Crystal  Symmetry  System  Functional  Density of states within about 0.4 eV of the Fermi level [states/eV per atom]
Mg5Y  R32  neutral carbon interstitial, 24-atom supercell  MGGAC  0.453